DFT results

Σ51 (551)[1-10] symmetric tilt grain boundary in diamond-cubic C
functional: GGA-PBEsol
remark: from thin grains and few k-points, so it can be tenths of an eV off
highest occupied level relative to the bulk valence band maximum: -0.03 eV
lowest empty level relative to the bulk conduction band minimum: -0.66 eV

TiO2 (rutile) (102)[010] STGB
functional: r²SCAN
remark: from thin grains and few k-points, so it can be tenths of an eV off; may depend on the cell's size
highest occupied level relative to the bulk valence band maximum: -0.08 eV
lowest empty level relative to the bulk conduction band minimum: 0.09 eV